First-principles data

At the DD-PBE0 on HSE06 geometries level, Br on the O site (BrO) in monoclinic hafnium(IV) oxide (charge +2, spin 1/2, on the O site with 3 Hf at a mean 2.08 Å, about C1 symmetry) (remark: this charge is never the stable one) shows a total spin population on the Br atoms of 0.29 electrons, a total spin population on the Hf atoms of -0.01 electrons and a total spin population on the O atoms of 0.71 electrons.

At the HISS level, Tc on the Al site (TcAl) in α-aluminum(III) oxide (space group R-3c, no. 167) (net spin 3 μB at charge +1 and 2 μB at charge 0) (remark: such values missed their lab check) shows a luminescence band width at 0 K for capture of an electron by the defect with charge +1 of 0.75 eV and a photoluminescence linewidth at 0 K for recombination of a valence-band hole with the defect in charge state 0 of 0.75 eV.

According to PBEsol on HSE06 geometries, a C–P defect pair (CN–PSi) in sinoite (disilicon dinitride oxide) (charge +1, spin 1/2, about C1 symmetry, nucleus: N with 3 Si at 1.71 to 1.74 Å, 2.84 Å from the atom with the most spin) has a ¹⁴N isotropic hyperfine coupling constant of 5.18 MHz, a dipolar hyperfine coupling T of ¹⁴N (A∥ = A_iso + 2T) of 2.26 MHz, a quadrupolar coupling constant C_Q for nitrogen-14 of -1.92 MHz and a N↑ − N↓ in the atom's Voronoi cell of 0.043 electrons.

According to r2SCAN, an O atom (bonded to 2 Ga and 1 Zn; 2.99 Å from the defect) at an O vacancy with one H 3.5 Å away (charge -1; as H on metal; the missing O was bonded to 1 In and 3 Zn; the metals nearest to the vacant site are In at 1.6 Å, In at 1.8 Å, Zn at 2.0 Å, Zn at 3.6 Å and In at 3.9 Å) in a-InGaZnO4 (cooling rate 270 K/ps) (remark: such values missed their lab check; a learned potential made the glass; metals trap two of the electrons, and in HSE06 such forms are almost never as stable as charge +1; includes a lasting rearrangement of the glass) has an electric quadrupole coupling constant C_Q of the O-17 nucleus of -3.07 MHz and a η_Q of 0.89.

According to PBEsol ΔSCF on r2SCAN+rVV10 geometries, a Br atom (bonded to Ti, and to Si and Co of the surface; one of 2 alike) of intact adsorbed TiBr4 on bare CoSi2(111) slab whose topmost trilayer is Si–Co–Si (coverage 0.91 per nm²) (remark: its lab check passed, but had no case like this; partly dissociated, with a bond stretched by over 18%; at best metastable, as a reacted form is lower) has a Br 3d5/2 BE (vs. E_F, one-point calibration to experiment) of 69.25 eV.

At the RPBE//r2SCAN+rVV10 level, the removal of one surface atom as NbF3(g) on niobium (110) surface, bare before adsorption, with 3.3 × 10¹⁴ F atoms/cm² adsorbed (0.92 nm² cell) (remark: not checked against measurements; an upper bound) shows a lowest-energy removal cost among the sites examined, any ligands taken off the surface of 5.57 eV.

At the HSE06 (partly with r2SCAN force constants) + T-matrix level, La on the Ga site (LaGa) in zinc-blende gallium monoarsenide (neutral, La relaxed off the site) (remark: not checked against measurements; from a small supercell, whose images affect the defect strongly; rough, as an atom is too loosely held to be harmonic) shows a first (lowest) phonon-scattering resonance frequency, from phase shifts, whether sharp or broad of 0.74 THz.

At the ωB97M-V//PBE0-D3(BJ) level, the gas-phase reaction TiCl4 + NH3 → TiCl3(NH2) + HCl (remark: not checked against measurements) shows a reaction Gibbs free energy at 700 K and 1 bar of 39 kJ mol⁻¹.

According to harmonic transition-state theory on r2SCAN+rVV10//rev-vdW-DF2, the reaction Ir(acac)(CO)2* + H* → Ir(CO)2* + Hacac* on Ir(211) precovered with 5.5 H per nm² (1.82 nm² cell, Hacac: acetylacetone (enol), acac: acetylacetonate) (remark: the same calculation in rev-vdW-DF2 missed its lab check on clean surfaces' barriers; an adsorbed state may be short-lived; the barrier may be too low, as DFT didn't follow the whole path; DFT didn't follow the whole path; may be too fast, as any rise to the separated fragments isn't counted) has a log10 of the forward reaction rate per site in s⁻¹ at unit coverages and 200 °C of -1.1, a log10 of the forward reaction rate per site in s⁻¹ at unit coverages and 300 °C of 1.4 and a log10 of the forward reaction rate per site in s⁻¹ at unit coverages and 400 °C of 3.2.

According to r2SCAN, wurtzite CdSe (P6₃mc) with an Al-for-Cd substitution of 6.25%, 1.1×10²¹ per cm³ (periodic array of neutral dopants, at the undoped r2SCAN+rVV10 lattice) (remark: not checked against measurements) has an average linear lattice strain if the cell were allowed to relax of -0.094 %, a stress-free strain along c of -0.008 %, a strain ⊥ c expected on cell optimisation of -0.137 %, a dopant-induced linear strain normalized to dopant density of -0.85 Å3 and a theoretical ΔE_g from dopant-induced strain only of 0.004 eV.

According to rev-vdW-DF2, the band of the Rh-C stretch of CH2 bonded to C and Rh (one mode per cell) at the reacting site after the step ZnEt2 → ZnEt* + Et* on pristine Rh(111) (1.0 nm² cell) (remark: not checked against measurements; the product may have lower forms) has an integrated IR absorption intensity per cell, polarised along the surface normal of 0.0 km/mol.

According to r2SCAN+rVV10 with HSE06 band edges, Pb on the Hf site (PbHf) in 1T-hafnium(IV) sulfide (in the growth that favours it most, with chemical potentials relative to the elements of -1.27 eV for Pb and -5.1 eV for Hf) (remark: not converged with the cell's size; not checked against measurements) has a formation energy at the VBM for charge state +2 of 2.89 eV.

According to r2SCAN, a Zn atom (neighbours O at 1.95, 2.04, 2.05, 2.11 and 2.45 Å; H at 1.97 Å; nearest metal Zn at 2.72 Å; 1.97 Å from the defect) at interstitial H (charge -1; as H on metal; nearest metals Zn at 2.0 Å, In at 2.0 Å, Zn at 2.0 Å, Zn at 2.3 Å and Zn at 3.1 Å) in a-In-Zn-O (cation ratio In:Zn = 2:1) (remark: not checked against measurements; a learned potential made the glass; it may ionize in a larger cell; usually not the lowest form at this charge; without the cell's charged background, about 0.2 eV higher per unit of positive charge; with the core hole its sign may differ) has a ΔE_B(Zn 1s, initial state) with respect to the pristine-film Zn average of -0.09 eV and an initial-state chemical shift of the Zn 1s XPS binding energy from the same atom's defect-free value of -0.10 eV.

According to ωB97M-V/C-PCM//B3LYP-D4, the aqueous cleavage of the Si-Si bond of SiH3-SiH3 (a cluster model of silicon) by water (4 further explicit waters, in pure water, associative path) (remark: this method missed its lab check; in ωB97M-V/SMD it lies below a neighboring minimum, so is no barrier from that side) has a relative Gibbs free energy of TS1 (Si-O bond forming and 2 H transfers, 25 °C, separated reactants set to zero) of 122.9 kJ mol⁻¹.

At the r2SCAN level, a Ge–H defect pair (Ge_Si–H_i) in β-trisilicon tetranitride (net spin 1 μB at charge -2 and 0 μB at charge -3, in a metastable form at charge -2) (remark: it has rearranged away from the named sites; one charge is never the lowest (negative U); the pair isn't bound at some charges) shows a mass-weighted displacement ΔQ between charge states -2 and -3 of 3.45 amu^½ Å and a peak atomic displacement for the -2/-3 charge-state pair of 0.51 Å.

According to BEEF-vdW on rev-vdW-DF2 geometries, an ordered monolayer of the sulfonic acid C4H10O3S (R-SO3H → RSO3* + ½ H2, R = butyl) on clean silver (111) surface (4.63 molecules per nm², 1 per cell) (remark: not checked against measurements) has a reaction energy per molecule relative to the uncoated surface and gas-phase molecules (negative = favorable) of -0.73 eV and a substrate work function before coating of 4.64 eV.

At the rev-vdW-DF2 level, the band of the rock of CH2 bonded to C and N (mixed with the rock of CH3 bonded to C; one mode per cell) at the reacting site before the step O-Hf(NEtMe)(OH)2* + H2O → O-Hf(OH)3* + HNEtMe (earlier: Hf(NEtMe)4 binds at O-H and loses NEtMe as HNEtMe, then H2O replaces the grafted group's NEtMe with OH, releasing HNEtMe (twice)) on α-cristobalite SiO2(101) with 4.9 single silanols per nm² (1.6 nm² cell) (remark: not checked against measurements) shows an integrated IR absorption intensity per cell, polarised along the surface normal of 2.1 km/mol.

At the DD-PBE0 on HSE06 geometries level, a Ge–vacancy defect pair (GeY–VO) in cubic yttrium sesquioxide (space group Ia-3, no. 206) (charge -2, spin 1/2, on the Y site with 6 O at a mean 2.28 Å, about C1 symmetry, nucleus: Ge with 1 O at 1.93 Å and 1 Y at 2.94 Å, part of the defect and with the most spin) (remark: the isotropic part lacks core polarization) shows an isotropic ⁷³Ge hyperfine constant of -90.2 MHz and a ⁷³Ge axial hyperfine parameter b (defined by A∥ = a + 2b) of -29.9 MHz.

At the r2SCAN + Landauer transport level, titanium at the Σ3 (111) coherent twin boundary with a [1-10] tilt axis in fcc aluminum (substituting for Al, 1.21 solute atoms per nm²) (remark: this method missed its lab check on pure metals' clean boundaries; the solute hardly binds there; the solute's site lies off the boundary plane; may not be converged) shows a RA_doped − RA_clean of 0.147 fΩ m², a Sharvin-corrected specific resistance of 0.283 fΩ m², an average electron reflection coefficient of 28.3 % and a Landauer conductance per unit area of 1.002 ×10¹⁵ S/m².

According to r2SCAN, a vacancy–H defect pair (Vac_B–H_i) in zinc-blende boron monoarsenide (charge 0, C3v symmetry, atom: the defect's H, with 1 As as neighbours) has a highest local vibrational mode (LVM) frequency with only this atom allowed to move of 2120 cm⁻¹, an Einstein wavenumber along the intermediate principal axis (all other atoms fixed) of 563 cm⁻¹ and an Einstein wavenumber along the softest principal axis (all other atoms fixed) of 562 cm⁻¹.

At the harmonic transition-state theory on RPBE//rev-vdW-DF2 level, the reaction OH* → H* + O* on Si-terminated Mo3Si(110) precovered with 17.7 Si per nm² (1.35 nm² cell) (remark: the search may have missed a lower arrangement of the layer; the barrier may be too low, as DFT didn't follow the whole path) shows a log10 k_fwd (s⁻¹) at 200 °C of 4.4, a log10 k_fwd (s⁻¹) at 300 °C of 5.8 and a log10 k_fwd (s⁻¹) at 400 °C of 6.9.

At the B3LYP-D4/C-PCM with no outer waters level, the neutral complex [Sn(C2H3O2)2(OH)2(H2O)2] in water (octahedral, singlet, ligand bound by 2 carboxyl O; ligand, in any protonation state: acetate) shows a shortest Sn–O(carboxyl) bond length of 2.111 Å, a length of the longest tin–carboxyl oxygen bond of 2.126 Å, a shortest Sn–O(hydroxide) distance of 2.004 Å, a longest Sn–O(hydroxo) distance of 2.009 Å and a length of the Sn–O(aqua) bond of 2.179 Å.

According to RPBE on r2SCAN geometries, vacancy-mediated Nb diffusion in hexagonal dipalladium silicide (space group P-62m, no. 189) (on Pd's site, paired with a vacancy of Pd, rich limits set by the pure elements or spontaneous vacancies, ignoring other compounds) (remark: the same calculation in r2SCAN missed its lab check; diffusion in real samples may be far faster) has a diffusion activation energy at the equilibrium vacancy concentration under Pd-rich conditions of 3.00 eV and a diffusion activation energy at the equilibrium vacancy concentration under Si-rich conditions of 2.01 eV.

According to r2SCAN, an extra O atom in amorphous Mo36Si18N46 (in one cell, at the most stable site, with nearby atoms Si 1.65, Mo 2.03, Mo 2.08 Å away, without zero-point energy) (remark: not checked against measurements; a learned potential made the glass) has an incorporation energy per atom at the most stable site (triplet O2 gas reference) of -3.41 eV.